Simulation summary

short-circuited W(110)/Pca2_1-Hf0.5Zr0.5O2(001)/W(110) heterostructure, 8 cation planes thick, ordered alloy, bcc W strained to fit the film, abrupt single-domain model, polarization counted from cubic fluorite, with Pt in place of the metal of the electrode's first plane at its top interface, polarized away from the top interface, at the interface that the polarization points toward by r²SCAN+rVV10 (remark: not checked against measurements; an electrode reconstructed) => number of contacts from film O to electrode W, normalized by interface area 8.8 per nm², d_min(O_film–W_electrode) 2.02 angstrom, mean separation of film O and electrode W atoms in contact across the interface 2.08 angstrom, number of contacts from film Zr to electrode W, normalized by interface area 15.1 per nm², d_min(Zr_film–W_electrode) 2.84 angstrom, mean separation of film Zr and electrode W atoms in contact across the interface 3.28 angstrom